CrTiN$_2$ (chromium titanium nitride) in P4/mmm, tetragonal, (110) face, 8.3 Å slab / SevenNet-0 (machine-learned potential) / surface energy: 0.8 J/m2
In-Sn compound In$_4$Sn in C2/m, monoclinic, (010) face, 7.1 Å slab / PW91 (remark: doubtful: it includes the strain energy of another functional's geometry) / surface energy: 0.3 J/m2
W-Mo compound WMo in Cmmm, orthorhombic, (100) face, 7.9 Å slab / rev-vdW-DF2 (remark: doubtful: it includes the strain energy of another functional's geometry) / surface energy: 4.0 J/m2
SrHfRu$_4$Si$_4$ (strontium hafnium ruthenium silicide) in C2/m, monoclinic, (010) face, 6.2 Å slab / optB88-vdW (remark: doubtful: it includes the strain energy of another functional's geometry) / surface energy: 2.0 J/m2
HfTiSi$_2$ (hafnium titanium silicide) in P2$_1$/m, monoclinic, (010) face, 3.7 Å slab / DFT (PBE) / surface energy: 1.9 J/m2
PdAg2 in Immm, (001) surface, 13.0 Å film / AM05 (remark: doubtful: it includes the strain energy of another functional's geometry) / surface energy: 1.2 J/m2
In$_2$PSb in R3m, rhombohedral, (11$\bar{2}$0) face, 6.7 Å slab / PET-OMAD-S (machine-learned potential) / surface energy: 0.5 J/m2
In$_3$PAsSb in Imm2, orthorhombic, (010) face, 8.9 Å slab / DFT (r2SCAN) / surface energy: 0.5 J/m2
Ga$_3$In$_2$PAs$_4$ in R3m, rhombohedral, (11$\bar{2}$0) face, 8.2 Å slab / PET-OMAD-S (machine-learned potential) / surface energy: 0.6 J/m2
β-Sn$_3$N$_4$ in P6$_3$/m, hexagonal, (0001) face, 8.6 Å slab / PET-OMAD-S (machine-learned potential) / surface energy: 1.7 J/m2
Ir-Co-Al compound IrCoAl$_2$ in Fm$\bar{3}$m, cubic, (110) face, 6.2 Å slab / DFT (PBEsol) / surface energy: 2.3 J/m2
Ru-Cu-Al compound RuCuAl$_4$ in P4/mmm, tetragonal, (101) face, 13.4 Å slab / SevenNet-0 (machine-learned potential) / surface energy: 1.1 J/m2
Mg$_5$S$_4$Te in I$\bar{4}$m2, tetragonal, (100) face, 4.1 Å slab / DFT (PBEsol) / surface energy: 0.5 J/m2
Ni$_4$As$_3$Bi in Imm2, orthorhombic, (100) face, 3.7 Å slab / DFT-LDA (remark: doubtful: it includes the strain energy of another functional's geometry) / surface energy: 0.9 J/m2
WSiGe in Pmmn, (010) surface, 8.1 Å film / PET-MAD-S 1.6 (machine-learned potential) / surface energy: 1.7 J/m2
Mg-Ag compound MgAg in Pm$\bar{3}$m, cubic, (110) face, 9.1 Å slab / revPBE / surface energy: 0.9 J/m2
Cd$_2$SSe in R3m, rhombohedral, (11$\bar{2}$0) face, 4.3 Å slab / DFT (PBE) / surface energy: 0.2 J/m2
Ag, (111) face, 4.8 Å slab / WC (remark: doubtful: it includes the strain energy of another functional's geometry) / surface energy: 1.0 J/m2 [observed: Ag (Fm-3m): mean surface energy 1.14 J/m² (crystal-vapour)]
Al5P4As in I-4, (100) surface, 8.8 Å film / DFT (PBE) / surface energy: 1.4 J/m2
Al-Cu compound AlCu in P$\bar{6}$m2, hexagonal, (11$\bar{2}$0) face, 6.9 Å slab / EAM (force field) / surface energy: 1.4 J/m2
YF$_3$ (yttrium fluoride) in Pnma, orthorhombic, (010) face, 3.5 Å slab / DFT (PBE) / surface energy: 0.4 J/m2
WMoSi$_4$ (tungsten molybdenum silicide) in Cmme, orthorhombic, (110) face, 5.9 Å slab / DFT (PBEsol) / surface energy: 2.8 J/m2
HfZrO$_4$ (hafnium zirconium oxide) in Cmmm, orthorhombic, (100) face, 6.8 Å slab / DFT (r2SCAN) / surface energy: 1.0 J/m2
HfTiSi$_4$ (hafnium titanium silicide) in Amm2, orthorhombic, (010) face, 7.2 Å slab / DFT (r2SCAN) (remark: doubtful: it includes the strain energy of another functional's geometry) / surface energy: 2.0 J/m2
ScTaO$_4$ (scandium tantalum oxide) in Cmmm, orthorhombic, (100) face, 13.4 Å slab / DFT (PBE) / surface energy: 1.6 J/m2
wolframite-type manganese tungstate(001) surface, 5.0 Å slab / DFT (r2SCAN) (remark: doubtful: it includes the strain energy of another functional's geometry) / surface energy: 0.9 J/m2
ZrTiO$_4$ (zirconium titanium oxide) in P2/c, monoclinic, (001) face, 7.7 Å slab / DFT-LDA (remark: doubtful: it includes the strain energy of another functional's geometry) / surface energy: 1.3 J/m2
bcc Ta, (110) face, 9.3 Å slab / PET-OMat-S (machine-learned potential) / surface energy: 2.2 J/m2 [observed: Ta (bcc, Im-3m): mean surface energy 2.8 J/m²]
InGa4P5 in R3m, (11-20) surface, 5.9 Å film / DFT-LDA (remark: doubtful: it includes the strain energy of another functional's geometry) / surface energy: 1.0 J/m2
Cr$_2$SbTe in P$\bar{6}$m2, hexagonal, (11$\bar{2}$0) face, 4.0 Å slab / PET-OMat-S (machine-learned potential) / surface energy: 0.4 J/m2
PbFCl-type YOCl, (100) face, 9.8 Å slab / SevenNet-l3i5+D3(BJ) (machine-learned potential) / surface energy: 0.9 J/m2
Ru2PtNi in P4mm, (110) surface, 3.8 Å film / DFT (PBEsol) (remark: doubtful: it includes the strain energy of another functional's geometry) / surface energy: 2.8 J/m2